GGA-PBEsol run on trigonal Ti2WS6 in P-31m finished: enthalpy of formation = -1.0 eV atom⁻¹
r²SCAN run on rhombohedral ordered Hg0.2Zn0.8S0.4Te0.6 in R3m, biaxial ε∥ = -0.5%, (0001) plane finished: out-of-plane strain ε⊥ for the (0001) orientation = 0.309 %